Calculated properties

formula & space group & system & method & remark & result \\
\hline
YSc3O6 & #146 & Sn dopant on a Sc site (Sn_Sc) (site 1 of 3), 1 in every 12 substituted & LDA & doubtful: it includes the strain energy of another functional's geometry & substitution energy 7.26 eV \\
CuBiOTe & #129 & neutral Te antisite on the Bi site (Te_Bi), 32-atom simulation cell, with respect to the elemental phases & PBE & - & defect formation energy 2.08 eV \\
In2GaAlN4 & #82 & neutral O interstitial (O_i), 32-atom simulation cell & PBE & - & maximum host-atom displacement Δr_max 0.635 Å \\
VGaO3 & #155 & - & LDA & - & calculated band gap 0.00 eV \\
TiCrC2 & #166 & neutral Ti vacancy (V_Ti), 28-atom simulation cell, with respect to the elemental phases & PBE & doubtful: it includes the strain energy of another functional's geometry & defect formation energy 5.16 eV \\
φ-AgIn2(101) & - & thickness t = 11.1 Å & PW91 & doubtful & density of states within about 0.2 eV of the Fermi energy 0.391 states/eV per atom \\
PdPtTeSeS2 & - & ultrathin sheet & HSE06@PBE & doubtful & ionization potential 5.66 eV \\
ordered AlP0.5As0.5 & #115 & neutral Al antisite on the P site (Al_P), 32-atom simulation cell, with respect to the elemental phases & PBE & - & defect formation energy 3.98 eV \\
YNi2Si2 & I4/mmm & (100) surface, 3.9 Å film & PBE & doubtful: it includes the strain energy of another functional's geometry & surface energy 1.75 J/m2 \\
Zn5S3SeTe(100) & #44 & thickness t = 3.9 Å & HSE06 & - & ionization potential 5.58 eV \\
W2NiCuAl4 & #123 & neutral Ni vacancy (V_Ni), 32-atom simulation cell, with respect to the elemental phases & SevenNet-0 (machine-learned potential) & - & defect formation energy 0.53 eV \\
SnSiGeO6 & P1 & - & PBE & - & isotropic aggregate VS 2.295 km s⁻¹; Debye temperature from elastic constants 305.3 K \\
TiTa2NbAl12 & #47 & neutral Ta antisite on the Al site (Ta_Al) (site 6 of 6), 32-atom simulation cell & PBE & doubtful: the average over energy may be far from the value at the Fermi level itself, and can even change the other way & density of states within about 0.4 eV of the Fermi energy 0.294 states/eV per atom \\
ordered Hf0.25Zr0.75Se2 & #164 & - & r²SCAN+rVV10 & doubtful: it includes the strain energy of another functional's geometry & ΔHf -1.56 eV atom⁻¹ \\
cubic Mn3Ga & Fm-3m & (110) surface, 4.0 Å film & PBEsol & not the ground state; doubtful & surface energy 1.91 J/m2 \\
Rb2Au2I5Cl & #8 & - & r²SCAN & - & mean atomic volume 39.8 A^3/atom \\